Calculations on Ta3Cr8Al (P3m1) with r2SCAN yield a net magnetization of 0.00 μB/atom.

With r²SCAN+rVV10, we obtain for Ba$_{7}$Bi$_{8}$O$_{24}$ (R32) a net magnetization of 0.00 μB/atom.

With r2SCAN, we obtain for Zr$_{3}$Si$_{4}$Se (Pmmn) a net magnetization of 0.00 μB/atom.

Calculations on IrAsS (R3m) with r²SCAN+D4 yield a net magnetization of 0.00 μB/atom.

With r²SCAN+rVV10, we obtain for Cs$_{3}$TlI$_{4}$ (Im-3m) a net magnetization of 0.00 μB/atom.

With r2SCAN, we obtain for L12 TiNi$_{3}$ (Pm-3m) a net magnetization of 0.00 μB/atom.

Calculations on Li3Mg4Ti2Nb3Ag6Sn2 (P4/mmm) with r2SCAN yield a net magnetization of 0.00 μB/atom.

With r²SCAN0, we obtain for CaLu$_{2}$O$_{4}$ (Fd-3m) a net magnetization of 0.00 μB/atom.

Calculations on Sr$_{2}$(O$_{2}$)F$_{2}$ (C2/m) with r2SCAN yield a net magnetization of 0.00 μB/atom.

With r2SCAN, we obtain for Al6As4O15 (C2221) a net magnetization of 0.00 μB/atom.

With r²SCAN0, we obtain for Rb$_{2}$HfO$_{3}$ (Cmc2$_{1}$) a net magnetization of 0.00 μB/atom.

With r2SCAN, we obtain for ZrPd$_{5}$Si (P4/mmm) a net magnetization of 0.00 μB/atom.

With r2SCAN, we obtain for SnGe3O8 (Immm) a net magnetization of 0.00 μB/atom.

With r²SCAN+rVV10, we obtain for luzonite-type In$_{0.25}$Ga$_{0.75}$N a net magnetization of 0.00 μB/atom.

With r2SCAN, we obtain for LiP3 (P1) a net magnetization of 0.00 μB/atom.

With HSE06, we obtain for GaSbO4 (Cmmm) a net magnetization of 0.00 μB/atom.

Calculations on KCu$_{6}$Se$_{2}$ (P4/mmm) with r2SCAN yield a net magnetization of 0.00 μB/atom.

With HSE06+D3, we obtain for AgZn$_{2}$AlSe$_{4}$ (I-4) a net magnetization of 0.00 μB/atom.

With r²SCAN+rVV10, we obtain for GaGeAsSe (R3m) a net magnetization of 0.00 μB/atom.

Calculations on Ta$_{16}$B$_{15}$ (Cmcm) with r2SCAN yield a net magnetization of 0.00 μB/atom.

With r2SCAN, we obtain for Cu$_{3}$BN (P-3m1) a net magnetization of 0.00 μB/atom.

Calculations on MoRuGe$_{4}$ (Cm) with HSE06 yield a net magnetization of 0.00 μB/atom.

Calculations on Lu$_{2}$Co$_{3}$Ga$_{9}$ (Cmcm) with r2SCAN yield a net magnetization of 0.00 μB/atom.

With r²SCANh, we obtain for spinel Zr$_{3}$N$_{4}$ a net magnetization of 0.00 μB/atom.